{"compound": "LiTbP4O12", "space_group": "C2/c", "method": "r²SCAN shifted to the HSE06 gap", "refractive index n_b at 589 nm": 1.61, "refractive index n at 589 nm for polarisation normal to (100)": 1.61, "index of refraction along c at a wavelength of 589 nm": 1.64}
{"compound": "orthorhombic GaCmO3", "space_group": "No. 62", "method": "r²SCAN shifted to the HSE06 gap", "RI at 589 nm (along a)": 2.12, "refractive index n_b at 589 nm": 2.11, "index of refraction along c at a wavelength of 589 nm": 2.13}
{"compound": "triclinic Zn2(SO3)(SO4)", "space_group": "No. 2", "method": "r²SCAN shifted to the HSE06 gap", "refractive index n at 24° from [100] (λ = 589 nm)": 1.68, "refractive index at 10° from [001] at a wavelength of 589 nm": 1.75, "index of refraction at 589 nm along a principal axis tilted 19° from b": 1.77}
{"compound": "monoclinic RbUSe2F", "space_group": "No. 11", "method": "r²SCAN+rVV10 shifted to the HSE06 gap", "refractive index n at 11° from [100] (λ = 589 nm)": 1.96, "refractive index at 27° from [001] at a wavelength of 589 nm": 2.19, "refractive index n_b at 589 nm": 2.52}